## monoclinic WO3 (P21/c), +1.6% uniaxial strain along [001]
SevenNet-0 (machine-learned potential) results
remark: doubtful
total energy per atom referenced to zero strain: 1.163 meV atom⁻¹
axial stress under uniaxial loading (tensile positive): 1.883 GPa

## InAl3O6 (R32), +1% biaxial strain in the (0001) plane
PBEsol results
total energy per atom referenced to zero strain: 2.755 meV atom⁻¹
avg. in-plane stress (+ = tension): 4.792 GPa

## WSe2 (tungsten(IV) selenide), freestanding sheet, both in-plane lattice constants changed by +2%
GFN1-xTB (tight binding) results
total energy per atom referenced to zero strain: 9.258 meV atom⁻¹
average in-plane stress σ_2D (+ tensile, − compressive): 2.284 N/m

## monoclinic ZrVC2 (No. 12), [100] axis strained uniaxially by +1.6%
PET-OMat-S (machine-learned potential) results
total energy per atom referenced to zero strain: 2.945 meV atom⁻¹
axial stress under uniaxial loading (tensile positive): 5.309 GPa

## hexagonal boron nitride, [1-100] axis strained uniaxially by -3%
rev-vdW-DF2 results
total energy per atom referenced to zero strain: 21.97 meV atom⁻¹
axial stress under uniaxial loading (tensile positive): -26.32 GPa

## In3Ga5Se6S2 (P3m1), +2% biaxial strain in the (0001) plane, other dimensions held
rev-vdW-DF2 results
total energy per atom referenced to zero strain: 5.927 meV atom⁻¹
avg. in-plane stress (+ = tension): 1.866 GPa

## tetragonal SrCaGaTaO6 (No. 82), biaxial ε_∥ = +1.2%, (001) plane
r²SCAN results
total energy per atom referenced to zero strain: 2.762 meV atom⁻¹
avg. in-plane stress (+ = tension): 3.256 GPa

## orthorhombic Hf3ZrN4 (No. 65), biaxial ε_∥ = +1%, (001) plane
SevenNet-0 (machine-learned potential) results
total energy per atom referenced to zero strain: 2.656 meV atom⁻¹
avg. in-plane stress (+ = tension): 3.576 GPa